Computed values

crystal & symmetry & case & measured & method & electron affinity [eV] \\
\hline
NbTaLi$_{2}$O$_{6}$ & R$\bar{3}$ & (11$\bar{2}$0) facet, 5.2 Å film & - & PBEsol & 3.55 \\
alpha-InCuSe$_{2}$ & - & (110) facet, 4.2 Å film & InCuSe2 (chalcopyrite, I-42d): electron affinity 4.7 eV & AM05 & 3.85 \\
Ga2Te3 & Cc & (010) surface, 12.9 Å film & - & PBEsol+D3 & 4.38 \\
ordered W$_{0.5}$Mo$_{0.5}$Te$_{2}$ & Cm & two-dimensional structure, 1 layer & - & PBE0@PBE & 2.99 \\
o-HfO$_{2}$ & Pca2$_{1}$ & (010) facet, 10.1 Å film & HfO2 (phase not stated): electron affinity 2.5 eV & PBE & 3.53 \\
PbSiGe$_{2}$ & Pmn2$_{1}$ & (100) facet, 8.4 Å film & - & PBE & 4.40 \\
TiO$_{2}$(B) & C2/m & (100) facet, 11.7 Å film & TiO2 (phase not stated): electron affinity 4.1 eV & PBE & 4.72 \\
AuInSb$_{2}$ & R3m & (11$\bar{2}$0) facet, 6.8 Å film & - & PBEsol & 3.96 \\